Calculated properties

Task: estimate the GW (G₀W₀@PBE) result for tetragonal BTO (space group P4mm) (under uniaxial strain of +2.4% in the [110] direction).
Answer: computed band gap 3.21 eV
In the lab, unstrained BaTiO3 (perovskite, P4mm) shows a band gap of 3.22 eV.